First-principles data

Compound, Symmetry, Functional, Remark, Onset of direct absorption at 1 per μm [eV], Calculated onset above band gap [eV], Onset of direct absorption at 10 per μm [eV], Direct absorption at 589 nm [per μm], Efficiency of an ideal solar cell 0.5 μm thick by direct absorption [%]
CsFeI3, C2/c, r²SCAN+U+rVV10 shifted to the HSE06 gap, -, 3.47, 0.15, 3.81, 0.00, 1.2
Cu₃In₂(PO₄)₄, "P2₁/c, no. 14", r²SCAN shifted to the HSE06 gap, -, 3.84, 0.10, 4.43, 0.00, 0.2
RbTiSbO4, P21/m, r²SCAN shifted to the HSE06 gap, -, 4.38, 0.22, 4.39, 0.00, 0.0
KMgInBr6, P-31c, r²SCAN+rVV10 shifted to the HSE06 gap, -, 4.16, 0.05, 4.40, 0.00, 0.0
SrSeO₄, "Cmce, no. 64", r²SCAN shifted to the HSE06 gap, -, 6.61, 0.70, 7.12, 0.00, 0.0
Sr2CrO4, P21/c, r²SCAN+U shifted to the HSE06 gap, -, 3.72, 0.10, 3.88, 0.00, 0.5
Bi₂Te₂O₇, "C2/m, no. 12", r²SCAN shifted to the HSE06 gap, -, 4.19, 0.55, 4.50, 0.00, 0.0
C₂H₆CoO₆, "P2₁/c, no. 14", r²SCAN+U+rVV10 shifted to the HSE06 gap, -, 5.16, 0.45, 6.29, 0.00, 0.0
Li₆Nd(BO₃)₃, "P2₁/c, no. 14", r²SCAN shifted to the HSE06 gap, 4f levels left out, 7.01, 0.67, 7.73, 0.00, 0.0
Ba(OH)Br, P63mc, r²SCAN shifted to the HSE06 gap, -, 5.86, 0.02, 6.62, 0.00, 0.0
Tl₂Sr(SeO₃)₂, "C2/m, no. 12", r²SCAN+rVV10 shifted to the HSE06 gap, -, 3.90, 0.56, 4.52, 0.00, 0.1
PbSO3, P21/m, r²SCAN shifted to the HSE06 gap, -, 4.46, 0.01, 4.89, 0.00, 0.0
SnGeO₃, "P2₁/c, no. 14", r²SCAN+rVV10 shifted to the HSE06 gap, -, 3.47, 0.61, 4.50, 0.00, 1.6
C₁₀H₁₀CrO₅S, "P1̄, no. 2", r²SCAN+rVV10 shifted to the HSE06 gap, -, 3.29, 0.04, 3.43, 0.00, 2.1
CsKCaCl4, I4mm, r²SCAN+rVV10 shifted to the HSE06 gap, -, 6.45, 0.14, 7.19, 0.00, 0.0
Rb₂SrZn₂S₄, "C2/m, no. 12", r²SCAN+rVV10 shifted to the HSE06 gap, -, 3.51, 0.22, 4.54, 0.00, 1.3